Simulation summary

ωB97M-V//r²SCAN+rVV10 gives a neutral As atom on N's site in H-covered (0001) surface of GaN (0.75 ML H coverage, 1.05 nm² surface cell) (remark: r2SCAN+rVV10 missed its lab check) an E_seg (layer 6 → layer 2), negative if favorable of -1.70 eV.
HSE06-D3(BJ)//r²SCAN+rVV10 gives a neutral Y atom on Al's site in AlN(000-1) under H coverage (H on three of every four top atoms, 1.00 nm² cell) (remark: r2SCAN+rVV10 missed its lab check) a segregation energy from the sixth atomic layer to the second atomic layer (negative if favourable) of -0.20 eV.
HSE06-D3(BJ)//r²SCAN+rVV10 gives a neutral Al atom on In's site in clean (111)B surface of InAs with 2×2 reconstruction (1.92 nm² surface cell) (remark: r2SCAN+rVV10 missed its lab check) an E_seg (layer 6 → layer 2), negative if favorable of -0.12 eV and a segregation energy from layer 6 to layer 4, negative if favorable of 0.09 eV.
RPBE//r²SCAN+rVV10 gives a neutral Ge atom on Ga's site in clean (111)B surface of GaAs with 2×2 reconstruction (1.66 nm² surface cell) (remark: r2SCAN+rVV10 missed its lab check; includes a rearrangement of the surface; its electronic state is in doubt) an E_seg (layer 6 → layer 2), negative if favorable of -0.34 eV.